Calculated properties

Al2O3-on-Al0.25Ga0.75N heterostructure with (0001) substrate orientation, Al atom (bonded to 4 N at 1.89 to 1.92 Å; 3.7 Å from the defect's centre; 4.1 Å into the Al0.25Ga0.75N from the interface at the N face (000-1) of Al0.25Ga0.75N) at interstitial H (charge +1; 5.4 Å into the Al0.25Ga0.75N from the interface at the N face (000-1) of Al0.25Ga0.75N) in a stack; HSE06 ΔSCF (remark: atoms' shifts narrowly missed their lab check; one small model of the interface; the glass has partly ordered; the frozen core made Al's shifts 12% off in test molecules); core-level Al 2p binding-energy shift (relative to the mean line inside the Al0.25Ga0.75N without the defect): 0.45 eV
Ti3AlC(001)/monoclinic HfO2(001)/Ti3AlC(001), Al atom (bonded to 7 Ti at 2.72 to 2.90 Å, 1 Al at 2.74 Å and 1 Hf at 3.35 Å; bonded to the added Al; in the electrode's outer plane) at Al on Ti's site (in the electrode's outer plane) in a stack; LAK ΔSCF on r2SCAN geometries (remark: atoms' shifts narrowly missed their lab check; one small model of the interface; the stack's own moments are left out; the frozen core made Al's shifts 12% off in test molecules); core-level Al 2p binding-energy shift (relative to the same atom without the defect): 0.19 eV
cubic yttria in Ia-3, No. 206, F dopant on an O site neighboring an Al dopant on an Y site, charge -1, on the Y site with 6 O at 2.25 to 2.33 Å, atom: Al with 3 O at 1.82 to 1.86 Å and 3 Y at 2.96 to 3.02 Å, part of the defect; r2SCAN ΔSCF (remark: such values missed their lab check, which had only other elements); core-level Al 2p binding-energy shift (relative to Al on Y's site at charge 0): -1.74 eV; initial-state part of the Al 2p shift (relative to Al on Y's site at charge 0): -1.22 eV; final-state (screening) part of the Al 2p shift (relative to Al on Y's site at charge 0): -0.52 eV
hafnon (hafnium silicate), F dopant on an O site neighboring an Al dopant on a Si site, charge 0, atom: Al with 3 O at 1.70 Å and 1 F at 1.76 Å, part of the defect; HSE06 ΔSCF on r2SCAN geometries (remark: such values missed their lab check, which had only other elements); core-level Al 2p binding-energy shift (relative to Al on Si's site at charge -1): 1.23 eV
Al2O3 on Si(001), Al atom (bonded to 3 O at 1.81 to 1.96 Å and 1 Al at 2.66 Å; 1.3 Å from the defect's centre; 4.6 Å into the amorphous Al2O3 from the interface) at an O vacancy (charge 0; 3.8 Å into the amorphous Al2O3 from the interface) in a stack; HSE06 ΔSCF (remark: atoms' shifts narrowly missed their lab check; one small model of the interface; includes a wider rearrangement of the stack; the frozen core made Al's shifts 12% off in test molecules); core-level Al 2p binding-energy shift (relative to the same atom without the defect): -0.62 eV
rhombohedral LAO, O vacancy neighboring a Mg dopant on an Al site, charge -1, atom: Al with 5 O at 1.91 Å, 1.9 Å from the defect; PBEsol ΔSCF on r2SCAN geometries (remark: such values missed their lab check, which had only other elements); core-level Al 2p binding-energy shift (relative to the perfect crystal): -0.55 eV
polar-oriented Al0.25Ga0.75N with SiO2 overlayers, Al atom (bonded to 4 N at 1.79 to 1.90 Å; 1.8 Å from the defect's centre; 1.5 Å into the Al0.25Ga0.75N from the interface at the N face (000-1) of Al0.25Ga0.75N) at an N dangling bond (backed by two Ga and one Al) (charge -1; 1.0 Å into the Al0.25Ga0.75N from the interface at the N face (000-1) of Al0.25Ga0.75N) in a stack; r2SCAN ΔSCF on HSE06 geometries (remark: atoms' shifts narrowly missed their lab check; one small model of the interface; the frozen core made Al's shifts 12% off in test molecules); core-level Al 2p binding-energy shift (relative to the same atom without the defect): -1.15 eV
zinc-blende aluminum arsenide in F-43m, No. 216, interstitial H neighboring an As vacancy, charge -2, atom: Al with 3 As at 2.49 to 2.61 Å and 1 Al at 2.67 Å, bonded to the defect's own Al; r2SCAN ΔSCF (remark: such values missed their lab check, which had only other elements; one k-point can split like atoms by about 0.3 eV); core-level Al 2p binding-energy shift (relative to the perfect crystal): -1.37 eV; initial-state part of the Al 2p shift (relative to the perfect crystal): -1.23 eV; final-state (screening) part of the Al 2p shift (relative to the perfect crystal): -0.14 eV
m-hafnia, Nb dopant on a Hf site neighboring an Al dopant on a Hf site, charge 0, atom: Al with 6 O at 1.85 to 2.07 Å, part of the defect; PBEsol ΔSCF on r2SCAN geometries (remark: such values missed their lab check, which had only other elements); core-level Al 2p binding-energy shift (relative to Al on Hf's site at charge -1): 0.13 eV
Al2O3 on InGa3Zn2O8 (both amorphous), Al atom (bonded to 3 O at 1.74 to 1.77 Å and 1 N at 1.81 Å; bonded to the added N; 0.3 Å into the amorphous InGa3Zn2O8 from the interface) at an O vacancy with added NH (charge 0; 0.6 Å into the amorphous Al2O3 from the interface) in a stack; r2SCAN ΔSCF on HSE06 geometries (remark: atoms' shifts narrowly missed their lab check; one small model of the interface; includes a wider rearrangement of the stack; the frozen core made Al's shifts 12% off in test molecules); core-level Al 2p binding-energy shift (relative to the same atom without the defect): -0.31 eV
amorphous ZrO2 on amorphous Al2O3, Al atom (bonded to 5 O at 1.81 to 2.05 Å; 1.8 Å from the defect's centre; 1.7 Å into the amorphous Al2O3 from the interface) at an O vacancy (charge +1; spin moment 1 μB; 0.1 Å into the amorphous Al2O3 from the interface) in a stack; PBEsol ΔSCF on HSE06 geometries (remark: atoms' shifts narrowly missed their lab check; one small model of the interface; the mean of any spin-split line; atoms move off their sites; the defect has rebonded away from its first site; the frozen core made Al's shifts 12% off in test molecules); core-level Al 2p binding-energy shift (relative to the same atom without the defect): 0.38 eV
w-aluminum nitride, O dopant on a N site neighboring a Li dopant on an Al site, charge -1, atom: Al with 1 O at 1.85 Å and 3 N at 1.87 to 1.88 Å, 1.8 Å from the defect; PBEsol ΔSCF on r2SCAN geometries (remark: such values missed their lab check, which had only other elements); core-level Al 2p binding-energy shift (relative to the perfect crystal): 0.14 eV
Al2O3 on In0.5Ga0.5As(001) (As-term.), Al atom (bonded to 1 F at 1.71 Å and 4 O at 1.82 to 2.05 Å; bonded to the added F; 2.2 Å into the amorphous Al2O3 from the interface) at an As dangling bond (backed by one As, one Ga and one In) with added F (charge -1; spin moment 1 μB; 0.2 Å into the In0.5Ga0.5As from the interface) in a stack; r2SCAN ΔSCF on HSE06 geometries (remark: atoms' shifts narrowly missed their lab check; one small model of the interface; the alloy is an ordered stand-in; the mean of any spin-split line; the passivant doesn't stay bonded at the defect; the defect has rebonded away from its first site; the frozen core made Al's shifts 12% off in test molecules); core-level Al 2p binding-energy shift (relative to the mean line inside the amorphous Al2O3 without the defect): -0.88 eV
beta-gallium(III) oxide in C2/m, No. 12, In dopant on a Ga site neighboring an Al dopant on a Ga site, charge 0, on the Ga site with 6 O at 1.94 to 2.07 Å, atom: Al with 6 O at 1.86 to 2.00 Å, part of the defect; r2SCAN ΔSCF (remark: such values missed their lab check, which had only other elements); core-level Al 2p binding-energy shift (relative to Al on Ga's site at charge 0): -0.05 eV; initial-state part of the Al 2p shift (relative to Al on Ga's site at charge 0): -0.05 eV; final-state (screening) part of the Al 2p shift (relative to Al on Ga's site at charge 0): 0.00 eV
Si3N4 on the polar faces of Al0.25Ga0.75N, Al atom (bonded to 4 N at 1.88 to 1.91 Å; 4.5 Å from the defect's centre; 5.8 Å into the Al0.25Ga0.75N from the interface at the metal face (0001) of Al0.25Ga0.75N) at interstitial H (charge +1; 3.9 Å into the Al0.25Ga0.75N from the interface at the metal face (0001) of Al0.25Ga0.75N) in a stack; PBEsol ΔSCF on HSE06 geometries (remark: atoms' shifts narrowly missed their lab check; one small model of the interface; the frozen core made Al's shifts 12% off in test molecules); core-level Al 2p binding-energy shift (relative to the mean line inside the Al0.25Ga0.75N without the defect): 0.23 eV; initial-state part of the Al 2p shift (relative to the mean line inside the Al0.25Ga0.75N without the defect): 0.26 eV; final-state (screening) part of the Al 2p shift (relative to the mean line inside the Al0.25Ga0.75N without the defect): -0.03 eV
corundum (aluminum oxide), O vacancy neighboring a Ca dopant on an Al site, charge -1, atom: Al with 5 O at 1.85 to 2.02 Å, 1.8 Å from the defect; PBEsol ΔSCF on r2SCAN geometries (remark: such values missed their lab check, which had only other elements); core-level Al 2p binding-energy shift (relative to the perfect crystal): -1.18 eV
pseudomorphic Al0.25Ga0.75N on GaN(0001), Al atom (bonded to 3 N at 1.81 Å; 2.4 Å from the defect's centre; 6.0 Å into the Al0.25Ga0.75N from the interface at the N face (000-1) of GaN) at an N vacancy (charge +3; 6.1 Å into the Al0.25Ga0.75N from the interface at the Ga face (0001) of GaN) in a stack; HSE06 ΔSCF (remark: atoms' shifts narrowly missed their lab check; one small model of the interface; the alloy is an ordered stand-in; the frozen core made Al's shifts 12% off in test molecules); core-level Al 2p binding-energy shift (relative to the same atom without the defect): 1.83 eV
Mo(110)/amorphous Al2O3/Mo(110) stack, Al atom (bonded to 3 O at 1.82 to 1.86 Å and 3 Mo at 2.78 to 3.00 Å; 2.3 Å into the amorphous Al2O3 from the electrode's outer plane) in a stack; LAK ΔSCF on r2SCAN geometries (remark: atoms' shifts narrowly missed their lab check; one small model of the interface; the stack has a lower, rebuilt form; the shift's zero is unsure by a few tenths of an eV; the frozen core made Al's shifts 12% off in test molecules); core-level Al 2p binding-energy shift (relative to the mean line 3 to 5.5 Å from the metal in the amorphous Al2O3): -1.27 eV
single-layer MoS2 with an amorphous Al2O3 overlayer, Al atom (bonded to 4 O at 1.71 to 1.86 Å; 1.7 Å from the defect's centre; 1.9 Å into the amorphous Al2O3 from the interface) at an O dangling bond (backed by two Al) (charge -1; 1.6 Å into the amorphous Al2O3 from the interface) in a stack; r2SCAN ΔSCF on HSE06+D3(BJ) geometries (remark: atoms' shifts narrowly missed their lab check; one small model of the interface; the frozen core made Al's shifts 12% off in test molecules); core-level Al 2p binding-energy shift (relative to the same atom without the defect): -1.45 eV
Al2O3 on SiO2 (both amorphous), Al atom (bonded to 3 O at 1.72 to 1.97 Å and 1 Al at 2.57 Å; 2.6 Å from the defect's centre; 0.7 Å into the amorphous Al2O3 from the interface) at an O vacancy with added H (charge -1; 1.4 Å into the amorphous Al2O3 from the interface) in a stack; PBEsol ΔSCF on HSE06 geometries (remark: atoms' shifts narrowly missed their lab check; one small model of the interface; includes a wider rearrangement of the stack; the frozen core made Al's shifts 12% off in test molecules); core-level Al 2p binding-energy shift (relative to the same atom without the defect): -1.21 eV; initial-state part of the Al 2p shift (relative to the same atom without the defect): -0.70 eV; final-state (screening) part of the Al 2p shift (relative to the same atom without the defect): -0.51 eV